DFT results

Task: estimate the PBEsol result for Li3GaN2 (Ia-3) (-2% biaxial strain in the (110) plane).
Answer: electron band mass 0.37 m₀